Computed values

| formula | space group | functional | result |
|---|---|---|---|
| CuHgAlTe3 | C2221, orthorhombic | r²SCAN+rVV10 | B_0 53 GPa |
| Hf2TiW3 (10-12) surface | P63/mmc, hexagonal | DFT (r2SCAN) | surface formation energy 2.8 J/m^2 |